First-principles data

With ωB97X-D3(BJ), we obtain for the first-order saddle point on the gas-phase protolysis pathway from BCl2I + HI to BClI2 + HCl (on the singlet potential energy surface) a breaking boron–chlorine bond distance of 1.96 Å, a MBO of the breaking B–Cl bond of 0.86, a breaking hydrogen–iodine bond distance of 1.86 Å, a MBO of the breaking H–I bond of 0.53, a forming B–I bond length of 2.36 Å and a MBO of the forming B–I bond of 0.81.